DFT results

Q: What does r2SCAN meta-GGA give for MgZnHg₂SeTe₃ (space group Aem2, #39)?
A: The mean electron mass is 0.08 electron masses.

Q: What does DFT-LDA give for InGa₅P₆ (space group Pmm2, #25) (+0.75% shear strain between [100] and [010]) (remark: doubtful)?
A: The mean electron mass is 0.09 electron masses.

Q: What does DFT-LDA give for YLuSc2O6 (space group P-3m1)?
A: The mean electron mass is 0.89 electron masses.

Q: What does r²SCAN+rVV10 give for C6Al2Cl10N2S4 (space group P-1) (at 6 GPa)?
A: The mean electron mass is 1.40 electron masses.

Task: estimate the rev-vdW-DF2 result for CuSiO3 (space group Pmma) (-1.6% biaxial strain in the (001) plane) (remark: not the ground state; doubtful: the gap is so narrow that the bands may be inverted).
Answer: mean electron mass 2.13 electron masses

Q: What does DFT (PBEsol) give for AgPbSeF (space group P4/nmm, #129) (+2% biaxial strain in the (001) plane) (remark: doubtful: two programs disagree under PBEsol)?
A: The mean electron mass is 0.32 electron masses.

Q: What does HSE06+D3 give for H3PO4 (space group Cm) (at 1 GPa)?
A: The mean electron mass is 0.50 electron masses.

Task: estimate the DFT (PBEsol) result for Al₄GaNP₄ (space group Imm2, #44).
Answer: mean electron mass 0.19 electron masses

Task: estimate the r2SCAN meta-GGA result for Pb₂Cd₆Se₇S (space group Cm, #8) (on the lattice of Pb2Sn6Se7S).
Answer: mean electron mass 0.27 electron masses

Q: What does TASK give for Li2InGaSe2Te2 (space group C2) (remark: doubtful)?
A: The mean electron mass is 0.40 electron masses.

Q: What does HSE06 hybrid DFT give for Zn₃SeTe₂ (space group C222, #21) (+0.75% biaxial strain in the (001) plane)?
A: The mean electron mass is 0.09 electron masses.

Task: estimate the MS-PBEl result for InAl₂B₂As₅ (space group P1, #1) (P1 order with 63% unlike pairs).
Answer: mean electron mass 0.38 electron masses

Q: What does r2SCAN meta-GGA give for AgSbS2 (space group Pnma) (+1% biaxial strain in the (010) plane, other dimensions held)?
A: The mean electron mass is 0.37 electron masses.

Task: estimate the v2-sregTM result for GdMgAsO (space group P4/nmm, #129).
Answer: mean electron mass 0.33 electron masses

Q: What does DFT (PBEsol) give for BaSe₂S (space group P-42₁m, #113)?
A: The mean electron mass is 0.40 electron masses.

Q: What does DFT (PBEsol) give for SrAl₂PtO₆ (space group R-3, #148) (remark: doubtful)?
A: The mean electron mass is 2.03 electron masses.

Q: What does TASK give for NaLiRaSnS4 (space group I-4)?
A: The mean electron mass is 0.91 electron masses.

Q: What does r²SCAN+D3(BJ) give for C₆H₂B₂Cl₂S₄ (space group P-1, #2) (remark: doubtful)?
A: The mean electron mass is 1.89 electron masses.

Q: What does r2SCAN meta-GGA give for CsRb₃P₂Br₁₀ (space group Pmm2, #25) (at 1 GPa) (remark: doubtful)?
A: The mean electron mass is 0.59 electron masses.

Task: estimate the DFT (PBEsol) result for NaBeBi (space group P4/nmm, #129) (remark: doubtful: two programs disagree under PBEsol).
Answer: mean electron mass 0.34 electron masses

Task: estimate the r²SCAN+D4 result for C₁₈H₁₄N₂S₄ (space group P2₁/c, #14) (+0.5% biaxial strain in the (100) plane) (remark: doubtful).
Answer: mean electron mass 3.33 electron masses

Task: estimate the HSE06+D3 result for C₂H₉N₄O₄As (space group Cc, #9) (on the lattice of C2H9N4O4P) (remark: doubtful).
Answer: mean electron mass 2.39 electron masses

Task: estimate the HSE06 hybrid DFT result for Mg₄CdZnS₆ (space group P2/m, #10).
Answer: mean electron mass 0.31 electron masses

Task: estimate the r2SCAN meta-GGA result for K3Ag2AuAs2 (space group C2/m) (-2.4% biaxial strain in the (001) plane).
Answer: mean electron mass 0.22 electron masses